Computed values

1. rhombohedral PdPt2Bi2 (space group #166), +2% biaxial strain in (0001), no Poisson relaxation: HSE06 calculated VBM–CBM gap 0.00 eV
2. orthorhombic LiTiNO (space group #59): OFR2 atomic volume 9.0 Å³ per atom
3. cubic MnAu2Ga (space group #225), -1.2% uniaxial deformation along [110]: HISS (remark: doubtful: the k-mesh, or the interpolation on it, may be too coarse) total energy per atom referenced to zero strain 0.315 meV atom⁻¹, tension-positive uniaxial stress -0.523 GPa
4. monoclinic iridium pernitride (IrN2) (space group #14), uniaxially strained by +1.5% along [100], zero transverse strain: PBEsol lowest zone-center optical phonon frequency (negative if imaginary) 173.1 cm⁻¹